Calculated properties

zinc-blende boron monophosphide, aluminum at the boron position (Al$_{B}$) by HSE06 hybrid DFT -> distance from the Al atom to its nearest neighbour, P (charge 0) 2.18 Å, displacement of the Al atom from the lattice site (charge 0) 0.01 Å